Computed values

Crystal	Symmetry	Functional	Mean Bader basin volume V_Bader of Cs [Å3]	Mean Bader basin volume V_Bader of Co [Å3]	Mean Bader basin volume V_Bader of H [Å3]	Mean Bader basin volume V_Bader of C [Å3]	Mean Bader basin volume V_Bader of P [Å3]	Mean Bader basin volume V_Bader of O [Å3]
C4H10Co2Cs2O12P4	P21/c	r2SCAN+rVV10	35.8	11.6	4.8	10.4	3.4	17.2